First-principles data

Crystal, Symmetry, Case, Method, Result
Sn₂GeSiO₈, "Pmmm, No. 47", "+2% biaxial strain in the (100) plane, other dimensions held", MACE-MPA-0 (machine-learned potential), strain-induced change in total energy 10.24 meV per atom; average in-plane stress (tensile positive) 7.123 GPa
Ga₄Al₃As₇, "R3m, No. 160", -, GFN1-xTB (tight binding), volume per atom 23 Å3/atom